MnCo3 (P2/m) | MEAM (force field) (remark: without LO-TO splitting) | top optical phonon: 263 cm-1